1. CuAl in C2/m, randomly placed Cu vacancies, 6.0 per 100 lattice sites, or 12% of the Cu sites: DFT-PBEsol DOS at EF 0.22 states/(eV atom)